## Ag3P11 [Cm, no. 8], missing Ag atom, Wyckoff 2a (0, 0, 0), at the chemical potential limit that most favors the defect
r²SCAN with HSE06 band edges results
remark: From another starting structure this defect rearranged the whole cell, so a lower form exists, its energies are upper limits, and its levels may be wrong
formation energy (EF = Eg/2): 0.27 eV

## FMoO4Tm [C2/m, no. 12], Cl-for-O substitution, 4i site at (0.26, 0, 0.45)
r²SCAN with HSE06 band edges results
ZPL for capture of a valence-band hole (initial charge state 0): 3.61 eV
Franck–Condon shift for hole capture at charge 0: 1.02 eV
mean phonon energy of the q → q + 1 hole-capture transition with q = 0: 70 meV
ΔEb (classical, nonradiative hole capture, q = 0): 1.64 eV
Eem (radiative h⁺ capture, initial charge 0): 2.59 eV
emission FWHM at room temperature for hole capture in charge state 0: 0.67 eV